planar-constrained hexagonal h-AlN with 16.7% of the cations replaced by Zn and 16.7% by Hf, ε_xx = ε_yy = -2% referred to the wurtzite phase's (0001) plane, one SQS realization, Al32Zn8Hf8N48 by PBEsol (remark: not checked against measurements) => total energy relative to the wurtzite-structure film 420.5 meV per formula unit
wurtzite AlN (P63mc), Ni on Al's site, charge -1, spin 1, about Cs symmetry, nucleus: Ni with 4 N at 2.01 to 2.03 Å, part of the defect and with the most spin by HSE06 (remark: transition-metal guests' couplings missed their lab check; much of the isotropic part may be the PAW potential's error; the orbital term is left out, and may be large) => Fermi contact term for ⁶¹Ni 48.9 MHz
gas-phase ligand exchange Sc(MeCp)3 + Al(CH3)3 → Sc(MeCp)2(CH3) + Al(MeCp)(CH3)2 by PW6B95-D3(BJ)//ωB97X-D3(BJ) (remark: not checked against measurements) => H(TS) − ΣH(isolated starting reactants) at 298 K for step 1 of 2 on the singlet path -10.6 kJ mol⁻¹
clean rutile TiO2(110), ordered monolayer of the phosphonic acid C4H11O3P (R-PO(OH)2 → RPO3H* + H*, R = butyl, H* on a surface anion), 3.49 molecules per square nanometre, with 2 in the computational cell by r2SCAN+rVV10 on rev-vdW-DF2 geometries (remark: this kind of calculation missed its lab check; sensitive to the slab's thickness; such changes were mostly too negative; protons moved, so the layer isn't quite the equation's product) => vacuum level shift ΔE_vac on coating, excluding band bending -1.45 eV
reaction Ru(C6H6)(chd)* → Ru(C6H6)* + chd* on Al-terminated RuAl(100) precovered with 4.3 C2H5 per nm², 1.61 nm² cell, chd: 1,3-cyclohexadiene by harmonic transition-state theory on rev-vdW-DF2 (remark: this method missed its lab check on clean surfaces' barriers; only an estimate, as no saddle converged; may be too fast, as any rise to the separated fragments isn't counted) => log10 of the forward rate coefficient in s⁻¹ at 200 °C -44.1, log10 of the forward rate coefficient in s⁻¹ at 300 °C -34.5, log10 of the forward rate coefficient in s⁻¹ at 400 °C -27.8, log10(reaction probability per collision from the gas) at 300 °C, site blocking by the layer ignored -47.9
grain boundary diffusion of H along the Σ5 (210)[001] symmetric tilt grain boundary in fcc Ir by r2SCAN (remark: this method missed its lab check) => Q = E_f + E_m along [001] (E_f = 0 if no defect must form) 0.49 eV, Q = E_f + E_m along [1-20] (E_f = 0 if no defect must form) 0.50 eV, activation energy in the easiest direction minus the bulk value 0.19 eV, Q_gb,min − Q_bulk + E_seg -0.71 eV
bare (110) facet of GaP, etch step (*F)(*PF)GaF2 → the surface without it + GaF3(g) (GaF3 leaving; once the site has reacted with 3 F2), surface unit cell of 1.25 nm² by ωB97M-V//r2SCAN+rVV10 (remark: not checked against measurements) => ΔE_rxn (to separated products) 1.81 eV, reaction energy of the product desorption step 1.86 eV
(V_O + H) complex near the interface of a HfO2/SiO2 stack on a Si(001) substrate (model 2), 0.0 Å inside the Si from interface 1, where its top (001) surface meets SiO2 by HSE06 (remark: one site in one model; a metastable level; this method missed its lab check) => thermodynamic transition level ε(+1/0) relative to the Si valence band maximum 0.92 eV, thermodynamic transition level ε(0/-1) relative to the Si valence band maximum 0.79 eV
vitreous In2O3, reaction In-O + NH3 → In-NH2 + H-O of one molecule with one In-O bond, one In–O bond (2.1 Å, chosen for a low saddle-point energy), In under attack 5-fold coordinated by O, leaving O 4-fold by In at 109°, 122° and 123° to the bond by r2SCAN+rVV10 (remark: barely checked against measurements; a learned potential made the glass; other bonds change too; probably about 0.2 eV too low, to judge by coupled cluster on molecules; the search is unsure in glasses with a metal; leaves out any barrier to the bond's final parting; includes a lasting rearrangement of the glass) => transition-state energy relative to the gas-phase molecule and pristine glass 0.76 eV
NH2/NH-terminated a-Si3N4 (4.3 NH2 nm⁻², 4.3 NH nm⁻²), etch step (*N)SiF3 + HCl(g) → *NH + SiClF3(g) (HCl breaking the last Si-N back bond; once the site has reacted with 2 HF), Si site with initial Si-F bond lengths of 1.57, 1.58 and 1.59 Å and Si-N of 1.68 Å, cleavage of the 1.68 Å bond, 1.16 nm² surface cell by transition-state theory on rev-vdW-DF2//r2SCAN+rVV10 (remark: r2SCAN+rVV10 missed its lab check on barriers; a higher saddle may lie on the way; its edge-sharing tetrahedra may be unusually reactive; one patch of a glass that a learned potential made; one site of one small amorphous model; the reference surface relaxed to a lower form; the surface is metastable, as it has a lower form) => log10 of the rate of passage through the TS in s⁻¹ per free site from the gas-phase reactant at 1 Torr and 250 °C -17.6, log10 of the rate of passage through the TS in s⁻¹ per free site from the gas-phase reactant at 1 Torr and 600 °C -9.5
KTaO3 (perovskite), epitaxial (111) film at +2% misfit strain, monoclinic Cm by r2SCAN+rVV10 (remark: not checked against measurements) => O-projected weight of the valence band edge 1, fractional contribution of tantalum to the conduction band edge 0.92, fractional contribution of oxygen to the conduction band edge 0.05
RuO2 (P4_2/mnm, #136), Ar trapped at a vacancy of Ru, Ar in 6-fold O coordination by RPBE on rescaled r2SCAN geometries (remark: not checked against measurements; run without spin, though r2SCAN would give the crystal moments; the small cell strains the interstitial, raising its energy) => ZPE-uncorrected E_bind(Ar_i–vacancy) with attraction taken as positive 4.28 eV, Ar–vacancy binding energy (relative to interstitial Ar, positive for attraction, with r2SCAN ZPE correction) 4.29 eV